First-principles data

Formula; Space group; Method; Remark; Magnetization M [μB/atom]
LiSb4Te7; No. 156; r²SCAN+rVV10; -; 0.00
ordered CuAlTe1.5Se0.5; No. 5; hybrid DFT (HSE06); -; 0.00
Cu4Mo5O17; No. 2; hybrid DFT (HSE06); -; 0.00
Ba4Rh3C5; No. 12; DFT (r2SCAN); -; 0.00
Y4In2O; No. 11; DFT (r2SCAN); the magnetic order is undecided; 0.04
Sr3Ru2O9; P-1; DFT (r2SCAN); the magnetic order is undecided; 0.00
Mg2CrNb2O8; C2/c; r²SCANh; -; 0.00
TaFeGe; Pnma; DFT (r2SCAN); -; 0.00
RhCuGa2; No. 67; DFT (r2SCAN); -; 0.00
CuAu-ordered silver indium sulfide; -; r²SCAN+rVV10; -; 0.00
FeCo5; P-3m1; DFT (r2SCAN); -; 2.06
Mn4FeGe; Cmmm; DFT (r2SCAN); -; 0.00
TaNb2B6; No. 191; r²SCAN+rVV10; -; 0.00
Ca2Pd4In3; No. 12; DFT (r2SCAN); -; 0.00
Ba3ZnO4; No. 62; r²SCAN+rVV10; -; 0.00
GeMoO4; No. 109; hybrid DFT (HSE06); the magnetic order is undecided; 0.33
MgSbF5; P21/c; r²SCAN+rVV10; -; 0.00
Pr2MnTiO6; P21/c; r²SCAN+U; 4f moments left out; 0.00
PdPtB; No. 43; DFT (r2SCAN); -; 0.00
Ti4WC4N; No. 166; DFT (r2SCAN); -; 0.00
Zn3BeSe4; I-42m; DFT (r2SCAN); -; 0.00
ScRu2B3; No. 63; DFT-PBEsol; -; 0.00
ordered CuGa0.5Al0.5SeS; No. 5; hybrid DFT (HSE06); -; 0.00
AcPd2Bi2; P21/m; r²SCAN+rVV10; -; 0.00
Nd3Mg4In4; No. 71; r²SCAN+rVV10; 4f moments left out; 0.00
LiScSi2O6 pyroxene; No. 15; hybrid DFT (HSE06); -; 0.00
Ti2FeSi2; No. 12; optB88-vdW; -; 0.00
CuHg3Se4; No. 121; DFT (r2SCAN); -; 0.00
PdCu5Al2; No. 55; DFT (r2SCAN); -; 0.00
Tc3Co4Ge; No. 139; DFT (r2SCAN); -; 0.00
Mg2ZnO3; No. 71; hybrid DFT (HSE06); -; 0.00
Ti3O4; No. 139; DFT (r2SCAN); -; 0.00